Computed values

transition-state theory on HSE06-D3(BJ)//r²SCAN+rVV10 predicts that the reaction BCl* → B* + Cl* (decomposition of an adsorbed fragment; the group's Cl moves to a surface Si atom that is two bonds from its site) bridging the two atoms of one dimer (Si and Si) on otherwise clean Si0.5Ge0.5(001)-2×1, strained to the lattice of Si (−2.0%) (2.36 nm² cell) (remark: r2SCAN+rVV10 missed its lab check on barriers; may be too high, as neighbouring dimers tilt alike at a saddle; one random arrangement of the alloy) has a log10 of the rate constant of crossing the barrier in s⁻¹ (400 °C) of 3.9, a log10 of the rate constant of crossing the barrier in s⁻¹ (600 °C) of 5.9, a log10 of the rate constant of crossing the barrier in s⁻¹ (800 °C) of 7.1 and a log10 of the rate constant of crossing the barrier in s⁻¹ (1000 °C) of 7.9.
transition-state theory on rev-vdW-DF2//r²SCAN+rVV10 gives the reaction H* + H* → H2(g) (recombinative desorption) at neighbouring atoms of two dimers in one row (Ge-H and Ge-H) on otherwise clean Ge(001)-2×1, with one Ga atom as the first atom's partner in its dimer (2.56 nm² cell) (remark: r2SCAN+rVV10 missed its lab check on barriers) a log10 of the rate constant of crossing the barrier in s⁻¹ (300 °C) of 2.6, a log10 of the rate constant of crossing the barrier in s⁻¹ (400 °C) of 4.2 and a log10 of the rate constant of crossing the barrier in s⁻¹ (500 °C) of 5.4.
transition-state theory on ωB97M-V//r²SCAN+rVV10 predicts that the reaction H* + H* → H2(g) (recombinative desorption) at two top atoms that face each other across a trough (Al-H and Sb-H) on otherwise clean AlSb(110) (1.61 nm² cell) (remark: r2SCAN+rVV10 missed its lab check on barriers) has a log10 of the rate constant of crossing the barrier in s⁻¹ (400 °C) of 5.9, a log10 of the rate constant of crossing the barrier in s⁻¹ (550 °C) of 7.2 and a log10 of the rate constant of crossing the barrier in s⁻¹ (700 °C) of 8.1.
transition-state theory on HSE06-D3(BJ)//r²SCAN+rVV10 with a CCSD(T) cluster correction gives the etch step (*O)2SiF2 + H2O(g) + H2O(g) → (*O)SiF2(OH) + *OH + H2O(g) (H2O breaking the Si-O back bond, with a second H2O as the proton's relay; once the site has reacted with 1 HF) on amorphous SiO2 with 4.1 OH per nm² (at the Si that starts bonded to F at 1.57, F at 1.58, O at 1.60 and O at 1.61 Å, whose 1.61 Å bond breaks, 1.45 nm² cell) (remark: r2SCAN+rVV10 missed its lab check on barriers; a higher saddle may lie on the way; one patch of a glass that a learned potential made; one site of one small amorphous model; the surface is metastable, as it has a lower form) a log10 of the rate constant of crossing the barrier in s⁻¹ (from the adsorbed state, 25 °C) of -7.9 and a log10 of the rate constant of crossing the barrier in s⁻¹ (from the adsorbed state, 250 °C) of 0.0.